Relaxed structures from a DFT study of Ta on Si's site at the C core of the basal 90° Shockley partial in SiC (P63mc)

They can include metastable forms and reference structures, such as a clean host or a free molecule. Learned potentials proposed many of the starting structures, and made any amorphous part.

The defect in the dipole's cell (C448Si447Ta, charge +1), relaxed in r2SCAN:
896
Lattice="19.5304 -20.1947 -1.4829 17.7455 20.1947 1.5496 0 0 12.3107" pbc="T T T"
C 7.027 -2.963 -0.066
Si 5.34 -2.25 -0.091
C 19.104 -17.97 -0.033
Si 20.899 -17.344 -0.032
C 20.984 -15.45 -0.008
C 15.689 -15.425 -0.014
Si 17.462 -14.802 -0.008
Si 22.774 -14.824 -0.001
C 17.5 -12.909 0.014
C 22.815 -12.92 0.023
Si 15.736 -12.279 0.014
Si 21.04 -12.285 0.021
Si 26.386 -12.305 0.045
C 10.429 -10.418 0.024
C 15.737 -10.399 0.033
C 21.052 -10.39 0.04
Si 13.964 -9.784 0.033
Si 19.272 -9.761 0.04
Si 24.618 -9.743 0.049
C 8.648 -7.955 0.008
Si 10.422 -7.367 0.037
C 31.813 -5.314 0.027
Si 6.939 -4.85 -0.024
Si 28.18 -4.572 0.036
C 33.737 -2.81 -0.006
C 28.169 -2.6 0.001
Si 31.968 -2.148 -0.023
C 26.398 -10.391 0.051
C 13.942 -7.904 0.051
C 19.251 -7.864 0.059
C 24.615 -7.828 0.064
C 29.973 -7.821 0.051
Si 15.699 -7.266 0.058
Si 21.023 -7.23 0.065
Si 26.399 -7.173 0.065
C 10.416 -5.515 0.059
C 15.648 -5.382 0.08
C 20.969 -5.339 0.086
C 26.384 -5.254 0.08
Si 12.149 -4.839 0.077
Si 17.397 -4.732 0.087
Si 22.738 -4.692 0.094
C 12.1 -2.953 0.118
C 17.282 -2.838 0.109
C 22.621 -2.799 0.123
Si 10.34 -2.47 0.126
Si 15.492 -2.226 0.116
Si 20.795 -2.187 0.116
Si 26.225 -2.074 0.131
C 15.273 -0.337 0.135
C 20.576 -0.304 0.136
Si 18.773 0.322 0.123
Si 13.458 0.272 0.17
Si 24.047 0.37 0.194
C 9.938 -0.634 0.35
C 25.841 -0.219 0.3
C 8.377 -0.536 1.162
C 29.622 -0.194 1.302
C 2.936 -0.317 1.417
Si 4.758 0.298 1.375
Si 31.412 0.386 1.425
C 4.938 2.187 1.436
Si 6.77 2.776 1.444
Si 18.244 -17.333 1.508
C 23.656 -15.469 1.534
C 18.329 -15.442 1.528
Si 14.833 -14.778 1.528
Si 20.109 -14.811 1.534
C 14.857 -12.896 1.55
Si 7.766 -7.358 1.541
C 7.781 -5.498 1.526
C 4.441 -2.873 1.456
C 31 -2.757 1.53
Si 7.903 -2.394 1.465
Si 2.714 -2.213 1.456
Si 34.67 -2.184 1.526
Si 29.209 -2.049 1.5
C 34.882 -0.291 1.489
Si 36.684 0.334 1.502
C 31.587 2.274 1.498
Si 33.36 2.881 1.512
Si 28.166 3.019 1.525
C 6.82 4.681 1.496
C 28.178 4.868 1.541
Si 29.948 5.449 1.539
C 12.206 9.783 1.549
Si 10.429 10.446 1.542
Si 15.777 10.41 1.55
C 15.8 12.311 1.53
C 21.101 12.285 1.536
Si 17.585 12.933 1.528
Si 22.872 12.887 1.538
Si 12.242 12.979 1.528
C 17.646 14.826 1.508
C 22.914 14.768 1.517
Si 14.099 15.487 1.504
Si 19.435 15.452 1.505
C 19.557 17.35 1.475
Si 17.812 17.996 1.473
C 20.151 -12.913 1.556
C 25.488 -12.941 1.577
Si 13.092 -12.275 1.551
Si 18.383 -12.284 1.556
Si 23.71 -12.291 1.568
C 13.088 -10.408 1.568
C 18.389 -10.395 1.575
C 23.725 -10.387 1.583
Si 11.313 -9.812 1.566
Si 16.614 -9.768 1.576
Si 21.941 -9.753 1.583
Si 27.29 -9.741 1.593
C 11.303 -7.949 1.578
C 16.589 -7.878 1.595
C 21.928 -7.85 1.601
C 27.296 -7.815 1.601
Si 13.056 -7.307 1.593
Si 18.353 -7.245 1.601
Si 23.707 -7.207 1.606
Si 29.08 -7.166 1.589
C 13.022 -5.43 1.619
C 18.296 -5.357 1.623
C 23.665 -5.309 1.626
C 29.093 -5.233 1.576
Si 9.544 -4.936 1.601
Si 14.762 -4.767 1.625
Si 20.055 -4.715 1.629
Si 30.925 -4.657 1.563
Si 25.446 -4.643 1.63
C 10.463 2.216 1.595
C 15.937 2.2 1.642
C 21.248 2.229 1.643
C 26.43 2.389 1.637
Si 12.324 2.801 1.623
Si 17.704 2.838 1.635
Si 22.987 2.876 1.644
C 12.237 4.69 1.594
C 17.614 4.726 1.607
C 22.92 4.76 1.609
Si 8.62 5.309 1.551
Si 14.027 5.343 1.596
Si 19.38 5.365 1.605
Si 24.663 5.429 1.596
C 8.635 7.231 1.551
C 13.992 7.246 1.575
C 19.338 7.258 1.582
C 24.642 7.3 1.578
C 29.954 7.318 1.559
Si 12.205 7.874 1.566
Si 17.559 7.881 1.577
Si 22.868 7.893 1.579
Si 28.18 7.918 1.563
C 17.55 9.772 1.557
C 22.856 9.765 1.564
Si 21.089 10.397 1.557
Si 26.397 10.375 1.567
C 9.566 -3.098 1.656
C 14.666 -2.878 1.654
C 19.935 -2.821 1.653
C 25.351 -2.745 1.667
Si 12.892 -2.295 1.668
Si 18.129 -2.204 1.651
Si 23.487 -2.156 1.667
C 12.637 -0.427 1.72
C 17.921 -0.318 1.665
C 23.218 -0.279 1.719
Si 16.113 0.307 1.671
Si 21.419 0.338 1.679
Si 26.624 0.544 1.881
Ta 10.618 0.21 1.987
Si 7.46 0.214 2.814
Si 28.833 0.548 2.806
C 5.612 -0.358 2.89
C 19.104 -17.97 3.045
Si 20.899 -17.344 3.047
C 7.013 -2.985 3.005
Si 5.33 -2.258 2.985
C 32.239 -0.262 2.977
Si 2.072 0.322 2.964
Si 34.037 0.349 3.023
C 7.673 2.108 2.984
C 2.241 2.213 2.986
C 34.206 2.239 3.049
C 29.008 2.394 3.042
Si 4.051 2.83 2.983
Si 30.767 2.942 3.045
Si 5.926 5.339 3.037
C 14.977 14.843 3.046
C 20.291 14.808 3.048
Si 22.07 15.421 3.046
Si 16.779 15.466 3.042
C 16.897 17.364 3.017
C 20.984 -15.451 3.069
C 15.689 -15.426 3.064
Si 17.462 -14.802 3.07
Si 22.773 -14.824 3.077
C 17.5 -12.909 3.091
C 22.814 -12.92 3.101
Si 15.736 -12.279 3.092
Si 21.04 -12.285 3.099
Si 26.385 -12.306 3.124
C 10.428 -10.418 3.102
C 15.737 -10.399 3.11
C 21.052 -10.39 3.118
C 26.398 -10.392 3.129
Si 13.964 -9.784 3.111
Si 19.272 -9.761 3.118
Si 24.618 -9.743 3.127
C 8.647 -7.954 3.086
C 13.942 -7.904 3.129
C 19.251 -7.864 3.137
C 24.615 -7.828 3.142
C 29.973 -7.821 3.128
Si 10.42 -7.366 3.117
Si 15.699 -7.265 3.138
Si 21.023 -7.23 3.143
Si 26.399 -7.174 3.143
C 10.411 -5.512 3.142
C 31.813 -5.314 3.105
Si 6.933 -4.862 3.051
Si 28.18 -4.572 3.113
C 33.737 -2.81 3.071
C 28.17 -2.6 3.078
Si 31.968 -2.148 3.055
Si 9.511 2.743 3.146
C 9.52 4.654 3.118
C 14.932 4.71 3.142
C 20.275 4.737 3.149
C 25.545 4.831 3.135
C 30.812 4.816 3.072
Si 11.321 5.311 3.129
Si 16.711 5.354 3.141
Si 22.03 5.381 3.144
Si 27.3 5.464 3.09
C 11.31 7.228 3.106
C 16.67 7.252 3.118
C 21.995 7.267 3.122
C 27.294 7.325 3.1
Si 9.529 7.876 3.092
Si 14.886 7.878 3.112
Si 20.219 7.883 3.118
Si 25.519 7.91 3.113
C 9.536 9.794 3.082
C 14.882 9.775 3.092
C 20.207 9.768 3.099
C 25.51 9.771 3.107
Si 13.105 10.422 3.085
Si 18.438 10.404 3.092
Si 23.737 10.383 3.1
C 13.127 12.332 3.069
C 18.458 12.3 3.071
C 23.739 12.258 3.082
Si 14.92 12.947 3.065
Si 20.234 12.918 3.07
C 15.647 -5.381 3.162
C 20.968 -5.339 3.164
C 26.384 -5.254 3.157
Si 12.14 -4.83 3.161
Si 17.395 -4.731 3.166
Si 22.738 -4.692 3.171
C 12.078 -2.935 3.204
C 17.279 -2.837 3.189
C 22.62 -2.799 3.201
Si 10.304 -2.45 3.239
Si 15.486 -2.228 3.196
Si 20.794 -2.187 3.194
Si 26.225 -2.074 3.209
C 15.255 -0.339 3.221
C 20.576 -0.304 3.213
Si 18.772 0.322 3.202
C 13.232 2.166 3.182
C 18.604 2.214 3.178
C 23.866 2.26 3.189
Si 15.021 2.819 3.173
Si 20.358 2.851 3.177
Si 25.57 2.969 3.174
Si 13.433 0.269 3.264
Si 24.047 0.369 3.271
C 25.841 -0.219 3.377
C 9.711 -0.596 3.673
C 8.239 -0.596 4.254
C 29.622 -0.194 4.38
C 4.437 -2.877 4.535
Si 2.71 -2.215 4.535
C 2.928 -0.319 4.496
Si 4.745 0.294 4.461
Si 31.412 0.386 4.502
C 4.932 2.184 4.517
Si 6.762 2.775 4.534
C 18.009 19.892 4.523
Si 18.244 -17.333 4.586
C 23.655 -15.469 4.613
C 18.328 -15.442 4.606
Si 14.833 -14.779 4.606
Si 20.109 -14.812 4.612
C 14.857 -12.896 4.627
C 20.151 -12.913 4.634
Si 13.092 -12.275 4.629
Si 18.383 -12.284 4.634
Si 23.71 -12.291 4.646
C 13.088 -10.408 4.645
Si 11.313 -9.812 4.644
Si 7.765 -7.359 4.62
C 7.776 -5.5 4.606
Si 30.925 -4.657 4.641
C 31 -2.757 4.607
Si 7.856 -2.427 4.556
Si 34.67 -2.184 4.604
Si 29.209 -2.049 4.577
C 34.882 -0.291 4.567
Si 36.684 0.333 4.58
C 31.587 2.274 4.576
Si 33.36 2.881 4.59
Si 28.166 3.019 4.602
C 6.816 4.681 4.575
C 28.178 4.868 4.618
Si 8.618 5.305 4.642
Si 29.948 5.449 4.616
C 8.633 7.229 4.632
C 29.954 7.318 4.637
Si 12.204 7.871 4.645
Si 28.18 7.918 4.64
C 12.206 9.782 4.626
C 17.55 9.771 4.634
C 22.856 9.765 4.641
Si 10.43 10.445 4.62
Si 15.777 10.41 4.628
Si 21.088 10.395 4.634
Si 26.397 10.375 4.645
C 15.8 12.311 4.608
C 21.099 12.283 4.614
Si 17.584 12.932 4.606
Si 22.87 12.883 4.616
Si 12.242 12.978 4.605
C 17.645 14.825 4.585
C 22.908 14.762 4.594
Si 14.1 15.487 4.581
Si 19.435 15.452 4.582
C 19.557 17.35 4.552
Si 17.811 17.996 4.55
C 25.487 -12.941 4.655
C 18.389 -10.395 4.653
C 23.725 -10.387 4.661
Si 16.614 -9.768 4.654
Si 21.941 -9.753 4.661
Si 27.291 -9.741 4.671
C 11.302 -7.949 4.655
C 16.59 -7.878 4.673
C 21.928 -7.85 4.679
C 27.296 -7.815 4.678
Si 13.055 -7.305 4.67
Si 18.353 -7.245 4.679
Si 23.707 -7.207 4.684
Si 29.08 -7.166 4.666
C 13.019 -5.427 4.696
C 18.296 -5.356 4.701
C 23.665 -5.309 4.704
C 29.093 -5.233 4.654
Si 9.539 -4.934 4.686
Si 14.754 -4.758 4.703
Si 20.055 -4.714 4.707
Si 25.446 -4.643 4.707
C 14.648 -2.861 4.732
C 19.934 -2.821 4.73
C 25.351 -2.744 4.745
Si 18.128 -2.203 4.729
Si 23.487 -2.156 4.745
C 17.918 -0.317 4.741
C 10.503 2.091 4.713
C 15.933 2.201 4.718
C 21.248 2.229 4.72
C 26.43 2.389 4.715
Si 12.304 2.777 4.717
Si 17.701 2.838 4.711
Si 22.987 2.876 4.721
C 12.234 4.675 4.674
C 17.613 4.726 4.685
C 22.92 4.76 4.687
Si 14.021 5.336 4.676
Si 19.38 5.365 4.682
Si 24.663 5.43 4.673
C 13.991 7.242 4.653
C 19.338 7.258 4.66
C 24.642 7.3 4.655
Si 17.559 7.881 4.655
Si 22.868 7.892 4.657
C 9.542 -3.097 4.756
Si 12.864 -2.268 4.755
C 12.551 -0.379 4.828
C 23.218 -0.278 4.796
Si 16.108 0.308 4.753
Si 21.42 0.338 4.756
Si 10.684 0.194 5.02
Si 26.624 0.544 4.959
Si 7.449 0.199 5.868
Si 28.833 0.548 5.883
C 5.601 -0.364 5.975
Si 2.069 0.322 6.045
C 19.103 -17.97 6.124
Si 20.899 -17.345 6.125
C 20.983 -15.451 6.147
C 15.689 -15.426 6.141
Si 17.462 -14.802 6.148
Si 6.927 -4.868 6.136
C 6.995 -2.998 6.098
C 33.738 -2.81 6.149
Si 5.32 -2.261 6.069
Si 31.968 -2.148 6.133
C 32.239 -0.262 6.055
Si 34.037 0.349 6.101
C 7.675 2.101 6.055
C 2.239 2.213 6.065
C 34.206 2.239 6.127
C 29.008 2.394 6.119
Si 4.048 2.829 6.064
Si 30.767 2.942 6.122
C 30.812 4.815 6.15
Si 5.924 5.339 6.116
C 13.127 12.331 6.146
C 18.457 12.299 6.148
Si 14.92 12.947 6.143
Si 20.233 12.917 6.148
C 14.977 14.842 6.124
C 20.289 14.807 6.126
Si 22.068 15.417 6.125
Si 16.779 15.466 6.12
C 16.897 17.364 6.095
Si 22.773 -14.824 6.155
C 17.5 -12.909 6.169
C 22.814 -12.92 6.179
Si 15.736 -12.279 6.17
Si 21.04 -12.285 6.177
Si 26.387 -12.308 6.2
C 10.428 -10.419 6.18
C 15.736 -10.399 6.188
C 21.052 -10.39 6.195
C 26.399 -10.392 6.206
Si 13.964 -9.783 6.188
Si 19.272 -9.761 6.196
Si 24.618 -9.744 6.204
C 8.648 -7.955 6.164
C 13.942 -7.903 6.206
C 19.251 -7.864 6.214
C 24.616 -7.828 6.219
C 29.973 -7.82 6.206
Si 10.421 -7.366 6.195
Si 15.698 -7.263 6.214
Si 21.023 -7.23 6.22
Si 26.399 -7.173 6.221
C 10.413 -5.514 6.22
C 15.645 -5.377 6.237
C 20.969 -5.339 6.241
C 26.384 -5.254 6.235
C 31.814 -5.314 6.182
Si 12.139 -4.826 6.239
Si 17.394 -4.73 6.243
Si 22.738 -4.692 6.249
Si 28.18 -4.572 6.191
C 28.17 -2.6 6.156
Si 9.533 2.699 6.217
C 9.524 4.63 6.191
C 14.934 4.711 6.22
C 20.274 4.737 6.226
C 25.545 4.831 6.213
Si 11.319 5.302 6.206
Si 16.71 5.355 6.219
Si 22.03 5.381 6.222
Si 27.3 5.464 6.168
C 11.309 7.223 6.184
C 16.67 7.252 6.196
C 21.995 7.267 6.199
C 27.294 7.325 6.178
Si 9.53 7.874 6.17
Si 14.885 7.876 6.189
Si 20.219 7.883 6.196
Si 25.519 7.909 6.191
C 9.537 9.794 6.159
C 14.882 9.774 6.169
C 20.207 9.767 6.176
C 25.51 9.771 6.185
Si 13.105 10.421 6.163
Si 18.438 10.404 6.17
Si 23.736 10.382 6.178
C 23.737 12.256 6.16
C 12.079 -2.936 6.284
C 17.276 -2.836 6.265
C 22.621 -2.798 6.278
Si 10.317 -2.414 6.319
Si 15.483 -2.222 6.273
Si 20.795 -2.187 6.271
Si 26.225 -2.074 6.286
C 15.249 -0.335 6.296
C 20.576 -0.304 6.29
Si 13.424 0.28 6.341
Si 18.772 0.323 6.278
Si 24.048 0.37 6.349
C 13.241 2.171 6.265
C 18.603 2.215 6.254
C 23.866 2.26 6.266
Si 15.02 2.82 6.253
Si 20.357 2.851 6.254
Si 25.57 2.969 6.252
C 25.841 -0.219 6.455
C 9.882 -0.579 6.636
C 8.304 -0.563 7.279
C 29.622 -0.194 7.457
Si 4.748 0.294 7.538
C 4.432 -2.878 7.617
Si 7.885 -2.4 7.612
Si 2.709 -2.214 7.615
C 2.928 -0.318 7.577
C 34.882 -0.291 7.646
Si 31.412 0.386 7.58
C 4.934 2.185 7.593
Si 6.77 2.773 7.602
C 19.555 17.349 7.631
Si 17.81 17.995 7.629
C 18.007 19.891 7.603
Si 18.244 -17.333 7.664
C 23.655 -15.469 7.69
C 18.328 -15.441 7.684
Si 14.833 -14.779 7.684
Si 20.109 -14.811 7.689
C 14.857 -12.896 7.705
C 20.151 -12.913 7.711
C 25.487 -12.941 7.731
Si 13.092 -12.276 7.706
Si 18.382 -12.284 7.711
Si 23.71 -12.291 7.723
C 13.089 -10.409 7.723
C 18.389 -10.395 7.73
C 23.725 -10.387 7.739
Si 11.314 -9.813 7.721
Si 16.614 -9.767 7.731
Si 21.941 -9.753 7.738
Si 27.29 -9.74 7.748
C 11.304 -7.951 7.732
C 16.589 -7.877 7.75
Si 7.766 -7.358 7.698
Si 13.056 -7.305 7.746
Si 29.08 -7.166 7.744
C 7.779 -5.501 7.685
C 29.093 -5.233 7.731
Si 30.925 -4.657 7.718
C 31 -2.757 7.685
Si 34.67 -2.184 7.682
Si 29.209 -2.049 7.655
Si 36.684 0.333 7.66
C 31.587 2.274 7.653
Si 33.36 2.881 7.667
Si 28.166 3.019 7.68
C 6.817 4.68 7.651
C 28.178 4.868 7.696
Si 8.623 5.295 7.712
Si 29.948 5.448 7.694
C 8.635 7.225 7.707
C 13.991 7.242 7.731
C 19.339 7.258 7.738
C 24.642 7.3 7.733
C 29.954 7.318 7.714
Si 12.204 7.87 7.721
Si 17.559 7.881 7.732
Si 22.868 7.892 7.735
Si 28.18 7.917 7.718
C 12.206 9.782 7.704
C 17.55 9.771 7.712
C 22.855 9.765 7.719
Si 10.43 10.446 7.697
Si 15.777 10.41 7.705
Si 21.087 10.394 7.712
Si 26.397 10.375 7.723
C 15.8 12.311 7.685
C 21.097 12.281 7.692
Si 17.584 12.932 7.684
Si 22.868 12.881 7.694
Si 12.243 12.979 7.683
C 17.645 14.825 7.663
C 22.903 14.757 7.673
Si 14.1 15.487 7.659
Si 19.434 15.451 7.66
C 21.928 -7.85 7.756
C 27.296 -7.815 7.756
Si 18.353 -7.244 7.756
Si 23.707 -7.207 7.761
C 13.021 -5.428 7.771
C 18.296 -5.356 7.777
C 23.665 -5.309 7.781
Si 9.541 -4.928 7.759
Si 14.755 -4.757 7.78
Si 20.055 -4.714 7.784
Si 25.446 -4.643 7.785
C 9.554 -3.095 7.824
C 14.653 -2.862 7.81
C 19.935 -2.821 7.807
C 25.351 -2.744 7.822
Si 12.872 -2.264 7.83
Si 18.128 -2.203 7.805
Si 23.488 -2.156 7.822
C 17.92 -0.317 7.817
Si 16.11 0.309 7.825
Si 21.42 0.338 7.833
C 10.509 2.087 7.797
C 15.937 2.202 7.795
C 21.248 2.229 7.798
C 26.43 2.389 7.793
Si 12.305 2.775 7.794
Si 17.703 2.838 7.789
Si 22.987 2.876 7.799
C 12.236 4.675 7.753
C 17.614 4.726 7.762
C 22.92 4.76 7.765
Si 14.022 5.336 7.753
Si 19.38 5.365 7.76
Si 24.663 5.429 7.751
C 12.578 -0.378 7.908
C 23.219 -0.278 7.873
Si 26.624 0.544 8.037
Si 10.711 0.189 8.053
Si 7.491 0.209 8.921
C 5.624 -0.359 9.044
Si 28.833 0.548 8.961
Si 5.332 -2.254 9.141
C 32.239 -0.262 9.133
Si 2.074 0.322 9.125
C 7.684 2.108 9.129
C 2.241 2.214 9.143
Si 4.051 2.83 9.139
C 19.104 -17.969 9.201
Si 20.899 -17.343 9.202
C 20.983 -15.45 9.225
C 15.689 -15.425 9.219
Si 17.462 -14.802 9.225
Si 22.773 -14.823 9.232
C 17.5 -12.909 9.246
Si 15.737 -12.279 9.247
C 8.648 -7.955 9.242
Si 6.933 -4.857 9.208
C 7.012 -2.979 9.164
C 33.737 -2.81 9.227
C 28.17 -2.6 9.234
Si 31.968 -2.148 9.21
Si 34.036 0.349 9.179
C 34.206 2.239 9.204
C 29.008 2.394 9.197
Si 30.767 2.942 9.2
C 30.812 4.815 9.227
Si 5.925 5.34 9.19
Si 27.3 5.464 9.246
Si 9.53 7.877 9.244
C 9.537 9.796 9.235
C 14.882 9.775 9.247
Si 13.106 10.421 9.24
Si 18.438 10.404 9.247
C 13.127 12.332 9.224
C 18.457 12.3 9.226
C 23.738 12.256 9.238
Si 14.92 12.947 9.221
Si 20.232 12.917 9.226
C 14.977 14.843 9.201
C 20.288 14.807 9.205
Si 22.066 15.418 9.204
Si 16.779 15.466 9.198
C 16.897 17.364 9.174
C 22.814 -12.919 9.256
Si 21.04 -12.285 9.255
Si 26.385 -12.304 9.276
C 10.429 -10.419 9.257
C 15.737 -10.399 9.265
C 21.052 -10.39 9.273
C 26.397 -10.39 9.284
Si 13.964 -9.784 9.265
Si 19.272 -9.761 9.273
Si 24.617 -9.743 9.282
C 13.943 -7.905 9.282
C 19.251 -7.864 9.292
C 24.615 -7.827 9.297
C 29.973 -7.82 9.283
Si 10.422 -7.367 9.27
Si 15.699 -7.263 9.291
Si 21.023 -7.23 9.298
Si 26.399 -7.173 9.298
C 10.415 -5.517 9.292
C 15.647 -5.378 9.314
C 20.969 -5.339 9.318
C 26.384 -5.253 9.313
C 31.814 -5.314 9.26
Si 12.142 -4.828 9.313
Si 17.396 -4.73 9.32
Si 22.738 -4.692 9.326
Si 28.18 -4.572 9.268
C 17.28 -2.837 9.342
Si 15.489 -2.222 9.349
Si 20.795 -2.187 9.349
C 13.247 2.172 9.343
C 18.605 2.215 9.332
C 23.866 2.26 9.344
Si 9.54 2.703 9.283
Si 15.024 2.822 9.33
Si 20.358 2.851 9.331
Si 25.57 2.969 9.329
C 9.526 4.634 9.267
C 14.936 4.712 9.298
C 20.275 4.737 9.304
C 25.545 4.831 9.291
Si 11.32 5.305 9.28
Si 16.712 5.356 9.296
Si 22.031 5.381 9.299
C 11.309 7.226 9.262
C 16.671 7.253 9.274
C 21.995 7.267 9.277
C 27.294 7.325 9.255
Si 14.886 7.877 9.266
Si 20.22 7.883 9.274
Si 25.519 7.909 9.268
C 20.207 9.767 9.254
C 25.51 9.771 9.263
Si 23.737 10.382 9.256
C 12.087 -2.939 9.357
C 22.621 -2.799 9.356
Si 10.325 -2.416 9.382
Si 26.225 -2.074 9.364
C 15.262 -0.335 9.373
C 20.577 -0.304 9.367
Si 13.444 0.28 9.411
Si 18.774 0.323 9.354
Si 24.047 0.369 9.426
C 25.841 -0.219 9.533
C 9.903 -0.578 9.68
C 8.322 -0.552 10.352
C 29.622 -0.194 10.535
Si 4.771 0.295 10.613
Si 18.244 -17.332 10.741
C 4.443 -2.873 10.694
Si 7.897 -2.39 10.683
Si 2.716 -2.213 10.692
Si 29.209 -2.049 10.733
C 2.943 -0.317 10.656
C 34.882 -0.291 10.723
Si 36.683 0.334 10.737
Si 31.412 0.386 10.658
C 4.94 2.186 10.67
C 31.587 2.274 10.731
Si 6.772 2.777 10.672
Si 33.36 2.881 10.745
C 6.818 4.684 10.726
C 17.645 14.825 10.741
Si 14.1 15.487 10.737
Si 19.434 15.452 10.739
C 19.556 17.35 10.711
Si 17.811 17.996 10.708
C 18.01 19.892 10.682
C 23.657 -15.469 10.767
C 18.328 -15.441 10.761
Si 14.833 -14.778 10.761
Si 20.109 -14.811 10.767
C 14.857 -12.896 10.783
C 20.151 -12.913 10.789
C 25.488 -12.941 10.809
Si 13.092 -12.276 10.784
Si 18.383 -12.284 10.789
Si 23.71 -12.291 10.801
C 13.089 -10.409 10.8
C 18.389 -10.395 10.808
C 23.725 -10.387 10.816
Si 11.314 -9.813 10.799
Si 16.614 -9.768 10.808
Si 21.941 -9.753 10.816
Si 27.29 -9.74 10.826
C 11.304 -7.95 10.81
C 16.59 -7.878 10.827
C 21.928 -7.85 10.834
C 27.296 -7.814 10.834
Si 7.765 -7.356 10.775
Si 13.057 -7.308 10.823
Si 18.354 -7.245 10.834
Si 23.706 -7.207 10.839
Si 29.079 -7.166 10.822
C 7.779 -5.497 10.761
C 13.024 -5.433 10.846
C 29.093 -5.233 10.809
Si 9.543 -4.936 10.828
Si 30.925 -4.657 10.796
C 31 -2.757 10.763
Si 34.67 -2.184 10.76
Si 28.166 3.019 10.758
C 12.238 4.679 10.83
C 17.615 4.727 10.84
C 22.92 4.76 10.842
C 28.178 4.868 10.774
Si 8.619 5.313 10.778
Si 14.024 5.338 10.83
Si 19.381 5.366 10.838
Si 24.663 5.429 10.829
Si 29.948 5.448 10.772
C 8.633 7.235 10.78
C 13.992 7.243 10.808
C 19.339 7.258 10.816
C 24.642 7.3 10.811
C 29.954 7.318 10.792
Si 12.205 7.873 10.797
Si 17.559 7.881 10.81
Si 22.868 7.892 10.813
Si 28.18 7.917 10.796
C 12.207 9.783 10.781
C 17.55 9.772 10.79
C 22.855 9.765 10.797
Si 10.43 10.446 10.774
Si 15.777 10.41 10.783
Si 21.088 10.396 10.79
Si 26.397 10.375 10.801
C 15.8 12.311 10.763
C 21.099 12.283 10.769
Si 17.584 12.932 10.762
Si 22.87 12.884 10.772
Si 12.242 12.979 10.76
C 22.908 14.763 10.751
C 18.297 -5.357 10.855
C 23.665 -5.309 10.859
Si 14.758 -4.76 10.857
Si 20.056 -4.715 10.861
Si 25.446 -4.643 10.863
C 9.559 -3.106 10.884
C 14.659 -2.864 10.886
C 19.936 -2.822 10.885
C 25.351 -2.745 10.9
Si 12.881 -2.271 10.899
Si 18.131 -2.203 10.882
Si 23.487 -2.156 10.9
C 17.926 -0.317 10.894
Si 16.12 0.309 10.901
Si 21.419 0.338 10.911
C 10.513 2.093 10.872
C 15.94 2.202 10.873
C 21.248 2.229 10.876
C 26.43 2.389 10.87
Si 12.311 2.78 10.867
Si 17.705 2.839 10.867
Si 22.987 2.876 10.877
C 12.598 -0.381 10.975
C 23.218 -0.279 10.951
Si 10.754 0.198 11.075
Si 26.623 0.544 11.115
Si 7.525 0.224 12.006
Si 28.833 0.548 12.039
C 5.651 -0.355 12.13
C 32.239 -0.262 12.211
Si 2.074 0.323 12.198
C 7.69 2.12 12.206
C 2.242 2.214 12.219
Si 4.052 2.831 12.214
Si 34.036 0.349 12.256
C 34.206 2.239 12.282
C 29.008 2.394 12.275
Si 9.525 2.757 12.328
Si 30.767 2.942 12.278
C 9.519 4.665 12.328
C 30.812 4.815 12.305
Si 5.927 5.34 12.267
Si 27.3 5.464 12.324
C 11.31 7.232 12.338
C 27.294 7.325 12.333
Si 9.529 7.878 12.322
Si 14.886 7.878 12.344
Si 25.519 7.909 12.346
C 9.536 9.796 12.314
C 14.882 9.776 12.325
C 20.207 9.768 12.332
C 25.51 9.771 12.34
Si 13.105 10.422 12.318
Si 18.438 10.404 12.325
Si 23.737 10.383 12.333
C 13.127 12.332 12.302
C 18.458 12.3 12.304
C 23.739 12.258 12.316
Si 14.92 12.947 12.299
Si 20.234 12.918 12.304
C 14.977 14.843 12.279
C 20.291 14.809 12.282
Si 22.071 15.422 12.281
Si 16.778 15.466 12.276
C 16.897 17.364 12.251
C 13.249 2.17 12.419
C 18.605 2.214 12.411
C 23.866 2.26 12.422
Si 15.028 2.822 12.406
Si 20.358 2.851 12.41
Si 25.57 2.969 12.407
C 14.936 4.712 12.376
C 20.275 4.737 12.382
C 25.545 4.831 12.369
Si 11.319 5.316 12.352
Si 16.713 5.356 12.373
Si 22.031 5.381 12.377
C 16.671 7.253 12.351
C 21.995 7.267 12.355
Si 20.22 7.883 12.351
C 18.01 19.892 13.757
